Simulation summary

When calcium zirconium trioxide (Cm) (-1.6% isotropic strain within the (010) plane) is calculated with r2SCAN meta-GGA, the d_max from Zr to its first coordination shell is 2.264 Å and the relative change in the (010) interplanar spacing is 1.516 %. We ran r2SCAN meta-GGA on ZrTiV₂N₄ (P2/m) (+2.4% isotropic strain within the (001) plane) (remark: doubtful) and found that its d_max from Zr to its first coordination shell is 2.218 Å and its relative change in the (001) interplanar spacing is -1.841 %. We ran DFT (PBEsol) on monoclinic zirconium oxide (P2₁/c) (uniaxially strained by -1.2% along [100]) and found that its d_max from Zr to its first coordination shell is 2.244 Å and its average Poisson strain is 0.273 %. We ran DFT (PBEsol) on Hf₂ZrTiN₄ (P2/m) (-1% isotropic strain within the (100) plane) and found that its d_max from Zr to its first coordination shell is 2.241 Å and its relative change in the (100) interplanar spacing is 0.834 %. When BaSrZr₂O₆ (Amm2) (+1.5% isotropic strain within the (001) plane) is calculated with DFT (PBEsol), the d_max from Zr to its first coordination shell is 2.139 Å and the relative change in the (001) interplanar spacing is -1.126 %. When Pb2ZrTiO6 (Pmm2) (+1% biaxial strain in the (010) plane) is calculated with DFT (PBEsol), the d_max from Zr to its first coordination shell is 2.338 Å and the relative change in the (010) interplanar spacing is -0.688 %. We ran DFT (PBEsol) on Zr₂CoNiIn (Cmmm) and found that its d_max from Zr to its first coordination shell is 2.701 Å. When ZrCS (C2/m) (+2% isotropic strain within the (001) plane) is calculated with DFT (PBE), the d_max from Zr to its first coordination shell is 2.729 Å and the relative change in the (001) interplanar spacing is -1.265 %. When Hf₂ZrVO₈ (Cmmm) (-3.6% isotropic strain within the (001) plane) is calculated with r2SCAN meta-GGA, the d_max from Zr to its first coordination shell is 2.113 Å and the relative change in the (001) interplanar spacing is 2.912 %. We ran DFT (PBEsol) on ZrMo₅N₆ (C2/m) (+3% isotropic strain within the (010) plane) and found that its d_max from Zr to its first coordination shell is 2.285 Å and its relative change in the (010) interplanar spacing is -1.995 %. When Hf₃ZrO₈ (Amm2) is calculated with DFT (PBEsol), the d_max from Zr to its first coordination shell is 2.076 Å. We ran DFT (PBEsol) on ZrTi₃O₈ (C222) (uniaxially strained by -1.5% along [001]) and found that its d_max from Zr to its first coordination shell is 2.115 Å and its average Poisson strain is 0.655 %. When HfZrTi₂O₈ (C222) (uniaxially strained by -0.8% along [001]) is calculated with DFT (PBEsol), the d_max from Zr to its first coordination shell is 2.163 Å and the average Poisson strain is 0.336 %. When hafnium zirconate (Pmmn) (uniaxially strained by -1% along [100]) is calculated with DFT-LDA, the d_max from Zr to its first coordination shell is 2.332 Å and the average Poisson strain is 0.340 %. When Hf₂ZrNbO₈ (Pmm2) (uniaxially strained by -1.2% along [001]) is calculated with DFT (PBEsol), the d_max from Zr to its first coordination shell is 2.077 Å and the average Poisson strain is 0.149 %. When HfZr2N3 (P21/m) (+1% uniaxial strain along [100]) is calculated with DFT (PBE), the d_max from Zr to its first coordination shell is 2.332 Å and the average Poisson strain is -0.261 %. When Sr₂HfZrO₆ (Amm2) is calculated with DFT (PBE), the d_max from Zr to its first coordination shell is 2.121 Å. We ran rVV10 on ZrPtS₄ (C2/m) (uniaxially strained by +1.6% along [001]) and found that its d_max from Zr to its first coordination shell is 2.610 Å and its average Poisson strain is -0.447 %. When Zr5TiN6 (Pmmm) (-3% biaxial strain in the (001) plane) is calculated with r2SCAN meta-GGA, the d_max from Zr to its first coordination shell is 2.307 Å and the relative change in the (001) interplanar spacing is 2.042 %. We ran r2SCAN meta-GGA on ZrHf₇Si₈ (Pmmm) and found that its d_max from Zr to its first coordination shell is 3.100 Å. When ZrTi₃Si₃Ge (Pm) (-1.6% isotropic strain within the (001) plane) is calculated with DFT (PBEsol), the d_max from Zr to its first coordination shell is 2.924 Å and the relative change in the (001) interplanar spacing is 1.494 %. When HfZrCoP (P2₁/m) (uniaxially strained by -0.75% along [100]) is calculated with DFT (PBE), the d_max from Zr to its first coordination shell is 2.845 Å and the average Poisson strain is 0.221 %. We ran DFT (PBE) on Hf₂ZrTiO₈ (Pmm2) (+1% isotropic strain within the (001) plane) and found that its d_max from Zr to its first coordination shell is 2.113 Å and its relative change in the (001) interplanar spacing is -1.561 %. When Zr₃Ti₂N₅ (C2/m) (-3% isotropic strain within the (100) plane) is calculated with DFT (PBE), the d_max from Zr to its first coordination shell is 2.307 Å and the relative change in the (100) interplanar spacing is 1.849 %. We ran DFT (PBEsol) on ZrTiH₂ (Pmmm) (uniaxially strained by +1% along [010]) and found that its d_max from Zr to its first coordination shell is 2.015 Å and its average Poisson strain is -0.284 %. When ZrNbTi₂O₈ (C222) (+1.6% isotropic strain within the (010) plane) is calculated with DFT (PBE), the d_max from Zr to its first coordination shell is 2.117 Å and the relative change in the (010) interplanar spacing is -2.198 %. When ZrTiCu₂ (Amm2) (+0.8% isotropic strain within the (100) plane) is calculated with DFT (PBEsol), the d_max from Zr to its first coordination shell is 3.172 Å and the relative change in the (100) interplanar spacing is -0.819 %. We ran DFT (PBEsol) on ZrV3O8 (C2/m) (-2% uniaxial strain along [010]) and found that its d_max from Zr to its first coordination shell is 2.068 Å and its average Poisson strain is 0.717 %. We ran r2SCAN+D3(BJ) on zirconium chloride (P2/c) (at 2 gigapascals) and found that its d_max from Zr to its first coordination shell is 2.650 Å and its volume change is -9.696 %. When beta-zirconium monosilicide (Cmcm) (-2.25% isotropic strain within the (010) plane) is calculated with DFT (PBE), the d_max from Zr to its first coordination shell is 2.918 Å and the relative change in the (010) interplanar spacing is 0.939 %. When HfZr₂GeO₈ (Amm2) (at 4.5 gigapascals) is calculated with r2SCAN meta-GGA, the d_max from Zr to its first coordination shell is 2.051 Å and the volume change is -2.454 %. When zirconium disulphide (Pca2₁) (uniaxially strained by +0.75% along [100]) is calculated with DFT (PBEsol), the d_max from Zr to its first coordination shell is 2.677 Å and the average Poisson strain is -0.268 %.